Computed values

Calculations on Al4ZnAs4Se (Pmn21, No. 31) (light: lamp, lifetime: 1, gap: HSE06, bands: semilocal) with a photovoltaic cell's simulation (drift-diffusion, with HSE06's gap and AMSET on r2SCAN's bands) yield a cell efficiency under the lamp of 2.98 %, an open-circuit voltage under the lamp of 1.05 V, a short-circuit current per watt under the lamp of 36 mA/W and a fill factor under the lamp of 80 %.
Calculations on irarsite (IrAsS) (P213, No. 198) with a photovoltaic cell's simulation (drift-diffusion, with HSE06's gap and AMSET on r2SCAN's bands) yield a cell efficiency under the lamp of 1.31 %, a fill factor under the lamp of 83 %, a short-circuit current per watt under the lamp of 13 mA/W and an open-circuit voltage under the lamp of 1.21 V.